First-principles data

formula  symmetry  system  functional  remark  result
a-HfO₂/a-InGa₃Zn₂O₈ stack  -  O atom (bonded to 3 Hf at 2.08 to 2.21 Å; 2.4 Å from the defect's centre; 1.6 Å into the amorphous HfO2 from the interface) at an O vacancy (charge 0; 1.1 Å into the amorphous HfO2 from the interface) in a stack  HSE06 ΔSCF  atoms' shifts narrowly missed their lab check; one small model of the interface  core-level O 1s binding-energy shift (relative to the same atom without the defect) 0.09 eV
amorphous form of Ga₂O₃  -  Ga atom (neighbours O at 1.84, 1.84 and 1.94 Å; H at 1.54 Å; nearest metal Ga at 2.92 Å; 1.54 Å from the defect) at an O vacancy with one H 3.0 Å away (charge -1; as H on metal; the missing O was bonded to 3 Ga; the metals nearest to the vacant site are Ga at 1.5 Å, Ga at 1.8 Å, Ga at 2.3 Å, Ga at 3.2 Å and Ga at 3.5 Å)  r²SCAN  not checked against measurements; a learned potential made the glass; metals trap two of the electrons; without the cell's charged background, about 0.2 eV higher per unit of positive charge; with the core hole its sign may differ  initial-state Ga 1s binding-energy shift (relative to its element's mean in the defect-free film) -0.72 eV; initial-state Ga 1s binding-energy shift (relative to the same atom without the defect) -0.75 eV
rock salt-type ZnO:Li,Al (8.33% Li, 8.33% Al, relative to all cations)  -  zero stress, one Zn₄₀Li₄Al₄O₄₈ special quasirandom structure (SQS)  HSE06 on r²SCAN+rVV10 geometries  this method missed its lab check  calculated band gap (counting any defect levels) 3.14 eV
(001) SrTiO₃/SrHfO₃ perovskite SL  -  (1,3) stacking, σ = 0, Pc, pseudocubic setting, a ≤ b, single domain, 0 K, clamped (fixed-strain) response  GGA-PBEsol  not checked against measurements; the cell is polar, so this may be a frozen ferroelectric's response; omits the quantum motion that keeps real SrTiO3 non-polar  mean static permittivity 34.9; static permittivity normal to the layers 39.8; static permittivity along a 32.5; static permittivity along b 32.5; static permittivity along c 39.8
clean (111) surface of iridium  -  band of the symmetric C-H stretch of CH2 bonded to C and Ir (one mode per cell) at the reacting site after the step ZnEt* → Zn* + Et* (earlier: ZnEt2 dissociates at its bond to Et), cell area 1.0 nm²  r²SCAN+rVV10  the product may have lower forms  mean length of the stretching bonds 1.095 Å
a free-standing (-111) film of 6 cation layers cut from monoclinic (P21/c) Hf0.5Zr0.5O2  -  Hf and Zr in alternate planes, 2×1 cell, bare, doped with 1 Si for Hf per 88 Å² cell, dopants in the middle layers  r²SCAN+rVV10  not checked against measurements  mean effective coordination number of Si 4.0; mean bond length of Si 1.674 Å; mean Bader charge of Si 3.19 e; mean change in the bond vectors far from the dopants 0.05 Å
wurtzite AlN  #186  Li(Al)-C(N), charge 0, spin 1/2, about Cs symmetry, nucleus: N with 4 Al at 1.86 to 1.88 Å, 2.79 Å from the atom with the most spin, mean of 2 alike  DD-PBE0 on HSE06 geometries  this charge is never the stable one  isotropic ¹⁴N hyperfine coupling a 2.28 MHz; axial ¹⁴N hyperfine coupling b (A∥ = a + 2b) 1.57 MHz; quadrupole coupling eQVzz/h of ¹⁴N 0.51 MHz; net spin on the atom (in its Voronoi cell) 0.025 electrons
amorphous oxide of Ga and Zn in the atomic ratio 1:5  -  O atom (bonded to 4 Zn; 2.97 Å from the defect) (the lower in shift of 2 such) at an O vacancy with one H 2.3 Å away (charge -1; as H on metal; the missing O was bonded to 1 Ga and 3 Zn; the metals nearest to the vacant site are Zn at 1.3 Å, Ga at 1.5 Å, Zn at 2.0 Å, Zn at 2.4 Å and Zn at 3.5 Å)  r²SCAN  not checked against measurements; a learned potential made the glass; metals trap two of the electrons, and in HSE06 such forms are almost never as stable as charge +1; without the cell's charged background, about 0.2 eV higher per unit of positive charge; with the core hole its sign may differ  initial-state O 1s binding-energy shift (relative to its element's mean in the defect-free film) 0.22 eV; initial-state O 1s binding-energy shift (relative to the same atom without the defect) 0.11 eV
ZrHfO₄  #7  Ti(Hf)-La(Hf), polar orthorhombic phase, Hf and Zr in alternate (001) planes, charge 0, spin 1/2, about C1 symmetry, nucleus: Zr with 7 O at 2.03 to 2.24 Å, 3.21 Å from the atom with the most spin  DD-PBE0 on HSE06 geometries  a lower, rearranged state exists  net spin on the atom (in its Voronoi cell) -0.004 electrons
polar orthorhombic (Pca21) Hf₀.₅Zr₀.₅O₂ with Sc on 3.12% of the cation sites and H on 1.56% of the anion sites  -  unstressed, one Zr₁₆Hf₁₅ScO₆₃H SQS, uniform polarization inversion, polar → tetragonal → reversed polar  r²SCAN+rVV10  this method missed its lab check; real films switch at far lower fields  intrinsic coercive field from the path's steepest slope (forward) 14.1 MV/cm; intrinsic coercive field from the path's steepest slope (backward) 13.8 MV/cm
amorphous oxide with a metal composition of In:Ga:Zn = 2:1:3  -  O atom (neighbours Ga at 1.84 Å (which has 4 O), In at 2.08 Å (6 O), In at 2.17 Å (6 O)), defect-free, melt-quenched sample 6, broadened by 1 eV, energy scale aligned to the experimental peak of ZnO  r²SCAN with half a core hole  such values missed their lab check; a learned potential made the glass  onset of the O K-edge absorption (where the cross-section reaches 0.25 Mb) 531.83 eV; centroid of the O K-edge absorption (over 528 to 548 eV) 538.77 eV; peak energy of the O K-edge absorption (1st of 2 peaks) 534.2 eV; peak energy of the O K-edge absorption (2nd of 2 peaks) 537.8 eV
fragmentation of surface-bound Al(CH₃)₂Cl into Al(CH₃)Cl and CH₃ adsorbates on Al-terminated Al₃Ta(110) after preadsorption of 8.6 × 10¹⁴ Cl atoms/cm²  -  surface cell area 1.4 nm²  optB88-vdW//rev-vdW-DF2  the same calculation in rev-vdW-DF2 missed its lab check on clean surfaces' barriers; the surface itself rearranges; an adsorbed state may be short-lived; the layer has a lower arrangement that the search missed; may include a further rebuilding of the surface; no saddle, and the path may rise further; the reactant is unbound in this method, so this means little  energy of the proposed path's top above the adsorbed reactant 0.08 eV